crystal	symmetry	case	theory	calculated band gap E_g [eV]	measured
Bi3S4SbSe3Te	Cm	-	vdW-DF-cx	0.7	-
Lu2N7P3	P-421m	-	HSEsol	4.5	-
Li2FeO2	C2/m	-	HSE06	2.9	-
LiO3Pa	R-3m	-	r²SCAN+rVV10	3.6	-
BaCN2	Pa-3	-	r²SCAN+rVV10	4.3	-
Sn7Ge3O20	P2/c	-	HSE06	3.3	-
F6Mn2OSr2	Fd-3m	-	HSE06	4.0	-
Ag4AlI3Te2	I-4m2	-	DD-RSH-CAM with spin-orbit coupling	2.0	-
Li3NaSe3TeTi	Pnma	-	evGW0	3.9	-
Ga3LiMg3Te8	P-4	-	r2SCAN	2.0	-
La2O5Si	P21/c	-	HSE06	6.2	optical gap = 4.94 eV (undoped, indirect Tauc plot, diffuse reflectance)
BiLiS2	I41/amd	-	HSE06 with spin-orbit coupling	0.1	-
MgO6PtTe	P-31c	-	HSE06	4.0	-
InGa2Te3	C2/m	-	HSE06	1.7	-
BInZr	R-3m	ISPIN = 1	r2SCAN	0.0	-
Cs2Sb2TeS3	P-1	-	HSE06	1.8	-
As4Cd	P21/c	start: HSE06	GW (G0W0@HSE06)	0.4	-
Na2ZnGeO4	Pc	-	HSE06	4.5	-
Sr6BeTh6F30	R-3	-	DD-r²SCANH with spin-orbit coupling	2.6	-
Na12Nb4O17	P1	-	HSE06	4.9	-
GaAlTe2	P-6m2	-	HSE06	1.1	-
BrCd2HS4Zn2	P21/m	-	HSE06	2.9	-
BrF15PbPd7	R3	-	r²SCAN0	3.8	-
La3O24ThW6	P-1	-	HSE06	2.3	-